DFT results

formula & case & method & remark & result \\
\hline
hydroxylated anatase TiO$_2$(001) surface (4.7 terminal OH/nm²) & surface Ti atom (bonded to 5 O, and to O of the adsorbate; 1.5 Å below the adsorbate-free surface's top heavy atom) beside the adsorbed product of the step O-TiBr3* + H2O → O-TiBr2(OH)* + HBr (earlier: TiBr4 binds at O-H and loses Br as HBr), adsorbed at an areal density of 0.78/nm² & r2SCAN on r2SCAN+rVV10 geometries & the real surface's full reconstruction is left out; the product may have lower forms & ground-state Bader charge of Ti 2.35 e \\
OH-terminated monoclinic HfO$_2$(001) (7.6 bridging OH nm⁻²) & band of the bend of OH bonded to two Hf (the highest in wavenumber of 5 such; one mode per cell) at the reacting site after the step O-H* + (O)2HfCl2* → (O)3HfCl* + HCl (earlier: HfCl4 binds at O-H and loses Cl as HCl, then the grafted group loses Cl as HCl to another O-H; one surface proton had also moved), simulation cell of 1.1 nm² & rev-vdW-DF2 & such values missed their lab check in r2SCAN+rVV10; the product may have lower forms & harmonic frequency 1140 cm-1 \\
a-ZrSiO$_4$ & reaction Si-O + H2 → Si-H + H-O of one molecule with one Si-O bond, attack on Si bonded to 4 O, cleaving one typical 1.64 Å bond to O that bridges 2 Si at 120° & r2SCAN on r2SCAN+rVV10 geometries & the same calculation in r2SCAN+rVV10 missed its lab check on reaction energies; a learned potential made the glass; other bonds change too; the search is unsure in glasses with a metal & ΔE$_r$ with respect to the isolated gas molecule and the empty glass host (exothermic if < 0) 1.82 eV \\
c-boron nitride & Mn-on-B substitution, net magnetization 2 μB (q = +2), 1 μB (q = +1) & DD-r2SCAN & such values missed their lab check & Franck–Condon relaxation energy in charge state +2 after a vertical transition from charge state +1 0.35 eV; Huang–Rhys factor for lattice relaxation after the charge-state change +1 → +2, evaluated in charge state +2 2.8; ħΩ (charge +2, +2/+1 configuration coordinate) 102 meV; Franck–Condon relaxation energy in charge state +1 after a vertical transition from charge state +2 0.37 eV; Huang–Rhys factor for lattice relaxation after the charge-state change +2 → +1, evaluated in charge state +1 2.9; ħΩ (charge +1, +2/+1 configuration coordinate) 110 meV \\